compound	symmetry	system	theory	VBM depth below vacuum [eV]
EuH2(1 0 0) surface	Pnma, no. 62	-	DFT-r2SCAN	2.9
HfTi2O6(1 1 0) surface	Pbcn, no. 60	-	DFT-r2SCAN	7.6
Th2Al2C3(0 3 1) surface	Pnnm, no. 58	-	DFT-r2SCAN	3.0
Zn2VO4(1 1 0) surface	P4122, no. 91	-	DFT-r2SCAN	4.6
La(CN2)F(1 1 0) surface	Cmcm, no. 63	-	r²SCAN+rVV10	5.6
Cs2Cd3Te4(0 0 1) surface	Ibam, no. 72	-	r²SCAN+rVV10	3.1
NaYS4(0 0 1) surface	P4/nbm, no. 125	-	r²SCAN+rVV10	2.2
FeO(1 0 -1) surface	C2/c, no. 15	-	r²SCAN+U+rVV10	4.2
YGaS3(0 1 0) surface	Ama2, no. 40	-	r²SCAN+rVV10	7.1
orthorhombic Ni4Nb2O9(1 0 0) surface	Pbcn, no. 60	-	r²SCAN+rVV10	5.6
CdSiAsP	I212121	(102) surface	DFT-r2SCAN	5.4
RbNa2Bi(0 1 1) surface	Pmmn, no. 59	-	r²SCAN+rVV10	2.5
ScAsTe3(0 0 1) surface	P21/m, no. 11	-	r²SCAN+rVV10	5.2
Tl2ZnSiTe4(1 1 0) surface	I-42m, no. 121	-	r²SCAN+rVV10	4.6
RhI3(0 0 1) surface	C2/m, no. 12	-	r²SCAN+D4	5.8
Co2Mn3O8(0 1 0) surface	Pmn21, no. 31	-	DFT-r2SCAN	6.1